Within HSE06 with spin–orbit coupling, the ZnTe$_{0.875}$S$_{0.125}$–MgSe$_{0.875}$S$_{0.125}$ heterointerface grown on CdS(001) is found to have a barrier height for electrons going from ZnTe0.875S0.125 to MgSe0.875S0.125 of -0.243 eV, a barrier height for holes going from ZnTe0.875S0.125 to MgSe0.875S0.125 of 1.88 eV, a calculated bandgap of ZnTe0.875S0.125 of 1.94 eV and a calculated bandgap of MgSe0.875S0.125 of 3.58 eV.

the Ga0.75Al0.25As–Ga0.8125In0.1875P heterointerface grown on Ga0.8125In0.1875P(001) was studied in HSE06 with spin–orbit coupling, where its barrier height for electrons going from Ga0.75Al0.25As to Ga0.8125In0.1875P equals 0.0153 eV, its barrier height for holes going from Ga0.75Al0.25As to Ga0.8125In0.1875P equals 0.469 eV, its calculated bandgap of Ga0.75Al0.25As equals 1.72 eV and its calculated bandgap of Ga0.8125In0.1875P equals 2.20 eV.

the Ga$_{0.125}$In$_{0.875}$As–In$_{0.75}$Ga$_{0.25}$As$_{0.5}$P$_{0.5}$ heterointerface grown on InP(001) was studied in HSE06 with spin–orbit coupling, where its barrier height for electrons going from Ga0.125In0.875As to In0.75Ga0.25As0.5P0.5 equals 0.278 eV, its barrier height for holes going from Ga0.125In0.875As to In0.75Ga0.25As0.5P0.5 equals 0.312 eV, its calculated bandgap of Ga0.125In0.875As equals 0.369 eV and its calculated bandgap of In$_{0.75}$Ga$_{0.25}$As$_{0.5}$P$_{0.5}$ equals 0.960 eV.

the Ga0.625In0.375As–Ga0.4375In0.5625As heterointerface grown on Ga0.625In0.375As(001) was studied in HSE06 with spin–orbit coupling, where its barrier height for electrons going from Ga0.625In0.375As to Ga0.4375In0.5625As equals -0.0530 eV, its barrier height for holes going from Ga0.625In0.375As to Ga0.4375In0.5625As equals -0.0611 eV, its calculated bandgap of Ga0.625In0.375As equals 0.743 eV and its calculated bandgap of Ga0.4375In0.5625As equals 0.629 eV.

Within HSE06 with spin–orbit coupling, Al0.8125Ga0.1875As0.875Sb0.125/Al0.25Ga0.75As on GaAs(001) is found to have a barrier height for electrons going from Al$_{0.8125}$Ga$_{0.1875}$As$_{0.875}$Sb$_{0.125}$ to Al$_{0.25}$Ga$_{0.75}$As of 0.0531 eV, a barrier height for holes going from Al$_{0.8125}$Ga$_{0.1875}$As$_{0.875}$Sb$_{0.125}$ to Al$_{0.25}$Ga$_{0.75}$As of -0.0527 eV, a calculated bandgap of Al$_{0.8125}$Ga$_{0.1875}$As$_{0.875}$Sb$_{0.125}$ of 1.62 eV and a calculated bandgap of Al$_{0.25}$Ga$_{0.75}$As of 1.62 eV.

Ge/Si0.78125Ge0.21875 on Ge(001) was studied in HSE06 with spin–orbit coupling, where its barrier height for electrons going from Ge to Si$_{0.78125}$Ge$_{0.21875}$ equals -0.592 eV, its barrier height for holes going from Ge to Si$_{0.78125}$Ge$_{0.21875}$ equals 0.415 eV, its calculated bandgap of Ge equals 0.716 eV and its calculated bandgap of Si$_{0.78125}$Ge$_{0.21875}$ equals 0.539 eV.

Within a dielectric-dependent hybrid with spin–orbit coupling, β-In0.5Ga1.5O3/β-Al0.25Ga1.75O3 on β-In0.25Ga1.75O3(010) is found to have a barrier height for electrons going from β-In$_{0.5}$Ga$_{1.5}$O$_{3}$ to β-Al$_{0.25}$Ga$_{1.75}$O$_{3}$ of 0.629 eV, a calculated bandgap of β-In$_{0.5}$Ga$_{1.5}$O$_{3}$ of 4.45 eV and a calculated bandgap of β-Al$_{0.25}$Ga$_{1.75}$O$_{3}$ of 5.05 eV.

Zn0.1875Cd0.8125Se/Hg0.125Zn0.3125Cd0.125Mg0.4375Se on InP(001) was studied in HSE06 with spin–orbit coupling, where its barrier height for electrons going from Zn$_{0.1875}$Cd$_{0.8125}$Se to Hg$_{0.125}$Zn$_{0.3125}$Cd$_{0.125}$Mg$_{0.4375}$Se equals 0.435 eV, its barrier height for holes going from Zn$_{0.1875}$Cd$_{0.8125}$Se to Hg$_{0.125}$Zn$_{0.3125}$Cd$_{0.125}$Mg$_{0.4375}$Se equals 0.276 eV, its calculated bandgap of Zn$_{0.1875}$Cd$_{0.8125}$Se equals 1.46 eV and its calculated bandgap of Hg$_{0.125}$Zn$_{0.3125}$Cd$_{0.125}$Mg$_{0.4375}$Se equals 2.17 eV.